amorphous-phase InGaZnO4, O atom (bonded to 1 In, 1 Ga and 1 Zn; to 1 In, 1 Ga and 2 Zn without the defect; 2.83 Å from the defect) at an O vacancy (charge +2; the missing O was bonded to 3 In and 1 Zn; nearest metals In at 2.2 Å, In at 2.4 Å, Zn at 2.5 Å, In at 2.5 Å and Zn at 3.1 Å) by r²SCAN (remark: not checked against measurements; a learned potential made the glass; without the cell's charged background, about 0.2 eV higher per unit of positive charge; with the core hole its sign may differ) -> O 1s XPS binding energy shift (initial-state approximation) referenced to the mean of all O sites in the defect-free film 0.49 eV, defect-induced initial-state shift in the O 1s binding energy of the same atom 0.29 eV